compound & functional & remark & conduction band lineup (LaAl0.75In0.25O3 measured from KTaO3) [eV] \\
\hline
interface of KTaO3 with LaAlxIn1−xO3 (x = 0.75) grown on LaAl0.75In0.25O3(001) & a dielectric-dependent hybrid + SOC & this method failed a lab check: barrier for electrons & 2.53 \\